Computed values

ErCuO2 (space group P2/c) was studied in r2SCAN+U (remark: with a line 92% as strong at 276 cm⁻¹), where its wavenumber of the most intense infrared absorption band equals 406 1/cm.